DFT results

crystal	space group	theory	theoretical SOC-corrected band gap [eV]
MgPd4Te	Amm2	DFT-HSE06	0.00
In7 Ir5	I4mm	DFT-r2SCAN	0.00